First-principles data

We ran N12 on Ni2Al in P-62m and found that its formation energy from the elements is -0.46 eV per atom.

We ran DFT (LDA) on Rb2PdH6 in Fm-3m and found that its formation energy from the elements is -0.38 eV per atom.

We ran DFT (r2SCAN) on tetragonal AgCuIn2Te4 in I-4, #82 and found that its formation energy from the elements is -0.37 eV per atom.

We ran DFT (PBEsol) on hexagonal Sc3Cu4Si2 in P-62m, #189 and found that its formation energy from the elements is -0.56 eV per atom.

We ran PBEsol+D3 on Zn3Te2Cl2 in I213 and found that its formation energy from the elements is -0.62 eV per atom.

When hexagonal Ba3Pb3Sr2Ta4O18 in P-6, #174 is calculated with DFT (r2SCAN), the formation energy from the elements is -2.83 eV per atom.

We ran DFT (r2SCAN) on tetragonal SrMgGa2Al in I-4m2, #119 and found that its formation energy from the elements is -0.44 eV per atom.

We ran hybrid DFT (HSE06) on HfTiZnCu in P4mm (remark: doubtful: it includes the strain energy of another functional's geometry) and found that its formation energy from the elements is -0.12 eV per atom.

We ran DFT (PBEsol) on orthorhombic bismuth indate in Pnma, #62 and found that its formation energy from the elements is -1.42 eV per atom.

We ran DFT (r2SCAN) on tetragonal Sc3Co2Ga in P4/mmm, #123 and found that its formation energy from the elements is -0.48 eV per atom.

When rhombohedral Rb2SnTeO6 in R3, #146 is calculated with SevenNet-l3i5 (machine-learned potential), the formation energy from the elements is -1.50 eV per atom.

We ran MACE-MPA-0 (machine-learned potential) on tetragonal BaAl2Ge2 in I4/mmm, #139 and found that its formation energy from the elements is -0.39 eV per atom.